DFT results

r²SCAN predicts that dimagnesium titanate (Pnma) has a high-frequency dielectric constant ε∞ (r2SCAN) of 3.38.
r²SCAN predicts that Cr2Fe4Ge (R-3m) has a net spin moment of 0.00 μ_B/atom.
r²SCAN+rVV10 predicts that BNaSi (P63/mmc) has a cell volume per atom of 15.8 A^3/atom.
r²SCAN gives In4K2O7 (P-31m) a calculated density of 5.43 g/cm^3 and an E_coh of 4.16 eV/atom.
r²SCAN predicts that B2Fe2V (Pmmn) (remark: the magnetic order is undecided) has a net spin moment of 1.04 μ_B/atom.
r²SCAN+rVV10 predicts that HgIn2O4 (Fd-3m) has a ΔEf of -1.47 eV/atom.
r²SCAN predicts that Ba2CuO2Cl2 (I4/mmm) has a net spin moment of 0.00 μ_B/atom.
r²SCAN predicts that Cs5(O2)2(OH)3·H2O (P1) has a ΔEf of -1.19 eV/atom.
HSEsol predicts that CsTaTe3 (P63/mmc) has a calculated density of 6.41 g/cm^3 and a decomposition energy ΔEd (compound minus competing phases) of 19 meV atom⁻¹.
r²SCAN+rVV10 gives caesium hydroxide (Pnma) a calculated density of 4.66 g/cm^3, a decomposition energy ΔEd (compound minus competing phases) of -154 meV atom⁻¹ and an E_coh of 3.45 eV/atom.
PBE gives SrCu3Mn4O12 (Im-3) a net spin moment of 0.45 μ_B/atom.
r²SCAN predicts that CsO3Ru (P63/mmc) has a largest atomic magnetic moment of 1.64 Bohr magnetons and a magnetization of 0.37 T.